Crystal & Space group & Functional & Formation energy from the elements [eV atom⁻¹] \\
\hline
In2HfS3 & P21/m & r2SCAN & -1.12 \\